Calculated properties

We ran r2SCAN on a (100) film of Fe2Co4Ni (about 10 Å thick (on the ordered crystal's own axes), with Mn for the outermost Co) and found that its magnetic moment is 2.26 μB per atom.
When the (110) surface of IrCoAl2 (P4/mmm) (8.3 Å film) is calculated with PBEsol, the magnetic moment is 0.00 μB per atom.